bare Ru(0001) slab, tetrakis(ethylmethylamido)hafnium adsorbed on a full inhibitor layer of pyridine (bound by pyridine → pyridine*; 2.5 per nm²), less one molecule per cell,, 1.57 nm² cell by transition-state theory on optB88-vdW//r2SCAN+rVV10 (remark: not checked against measurements; with estimated vibrations) -> activation energy of non-dissociative desorption at 250 °C (Arrhenius) 1.32 eV, log10 k_des (k_des in s⁻¹) for desorption of the intact molecule at 150 °C 4.7, log10 k_des (k_des in s⁻¹) for desorption of the intact molecule at 250 °C 7.8, log10 k_des (k_des in s⁻¹) for desorption of the intact molecule at 350 °C 9.8